Computed values

LDA gives a free-standing 2D crystal of alpha-SnS (No. 62) (1 ML) (remark: doubtful: it includes the strain energy of another functional's geometry) a ΔE_f of -0.4 eV per atom. PBE0@PBE predicts that the (100) surface of LaSi2TaO8 (I-4m2) (6.9 Å film) has a computed minimum vertical band gap of 5.969 eV. PBE predicts that a (010) film of Ba3Al2Si2 (about 10 Å thick, with Sr for the outermost Ba) has an electron work function of 2.9 eV. PBEsol gives the (110) surface of ScZrGa2 (Pmmm) (4.8 Å film) a surface formation energy of 1.5 J m-2. PBEsol predicts that a (100)-oriented surface of Zr2Ti2NbN5 (No. 12) (8.9 Å thick) has a DOS within ~0.2 eV of E_F of 0.513 states/eV per atom. PBE+D3(BJ) gives TaNbPt2SSe7 (Pm) a DOS within ~0.4 eV of E_F of 0.391 states/eV per atom. PBE predicts that Tl3AsSe2S (No. 8) (remark: doubtful) has a ⟨ε_∞⟩ of 9.575 and a directionally averaged long-wavelength refractive index of 3.094. PET-OMat-S (machine-learned potential) predicts that FeCo2 (No. 164) has a mean atomic volume of 11 Å³ per atom. PBEsol predicts that a (110)-oriented surface of L10 NiFe (No. 123) (3.5 Å thick) has an average nearest-neighbor distance of 2.392 Å, a vertical distance between the film's topmost and bottommost nuclei of 1.687 Å and a closest atom–atom distance of 2.373 Å. PET-OMAD-S (machine-learned potential) gives NbZr2TiSi4 (No. 6) a ΔE_f of -0.9 eV per atom. PBEsol gives neutral aluminum on the indium site in AlIn3P4 (No. 215) (32-site supercell, all Δμ = 0 relative to the elemental phases) a formation energy E_f of -0.7 eV. rev-vdW-DF2 gives a free-standing 2D crystal of GeBiSbTe4 (No. 6) (2-layer) an average nearest-neighbor distance of 2.982 Å, a thickness d from the bottommost to the topmost atom of 25.16 Å and an avg. interlayer spacing of 13.97 Å. SCAN gives a sheet of In5GaTe6 a CBM depth below vacuum of 3.8 eV. PBEsol gives a (110)-oriented surface of chalcopyrite ZnSnP2 (6.0 Å thick) an average nearest-neighbor distance of 2.380 Å, a vertical distance between the film's topmost and bottommost nuclei of 4.418 Å and a closest atom–atom distance of 2.320 Å. PBEsol gives the neutral oxygen vacancy (next to 2 As and 1 Ni) in NiAs2O4 (No. 135) (28 atoms/cell) (remark: doubtful: the moment doesn't fit the electron count, so bands are partly filled on this k-mesh) a total spin moment m_s of the cell of 7.888 μ_B and a highest spin moment of any atom of 1.563 μ_B. PBE predicts that a slab cut parallel to the (001) plane of ScLuO3 (roughly 12 angstroms thick, using the ordered phase's crystallographic axes, outermost oxygen atoms replaced by sulfur) has a computed band-gap energy of 1.7 eV. PBE gives the neutral silicon vacancy in A15 Mo3Si (32 atoms/cell) a DOS within ~0.4 eV of E_F of 0.496 states/eV per atom. PET-MAD-S 1.6 (machine-learned potential) predicts that a (11-20)-oriented surface of In5NAs4 (No. 160) (6.3 Å thick) has a surface formation energy of 0.5 J m-2. PBE predicts that CrIrCoPb (No. 216) has a mean atomic volume of 16 Å³ per atom. HSE06@PBE gives a free-standing 2D crystal of WSSe (remark: doubtful) a CBM depth below vacuum of 3.5 eV. SevenNet-l3i5 (machine-learned potential) predicts that substitutional gallium on the germanium site in alpha-GeTe (1 out of 16) has a substitution energy of -0.2 eV. PBEsol gives Fe2PtPd (No. 139) a lattice parameter a of 3.797 Å and a c lattice constant of 7.386 Å. LDA gives a slab cut parallel to the (100) plane of W3Ge2Si4 (approximately 12 Å in thickness, {112}-oriented in the parent tetragonal frame, platinum in place of the outermost silicon) a computed band-gap energy of 0.0 eV. LDA gives a (0001)-oriented surface of Mn3Sn (No. 194) (6.5 Å thick) an electron work function of 4.2 eV.